* MgV2O4 in I41/amd, tetragonal, Cd-for-vanadium substitution (Cd_{V}), 1 of 8 replaced: r²SCAN+rVV10 near-Fermi-level density of states (DOS, window half-width ≈ 0.4 eV) 0.355 states/eV per atom, spin polarisation of the electronic states near the Fermi level 8.30 %, maximum local spin moment 1.578 μB
* CdHg4Te5 in Imm2, orthorhombic: HLE16 (remark: doubtful: the gap is so narrow that the bands may be crossed or inverted) calculated lowest direct band-gap energy E_dir 0.081 eV; vs experiment: Hg0.8Cd0.2Te (alloy, F-43m): band gap 0.16 eV (298 K, optical absorption)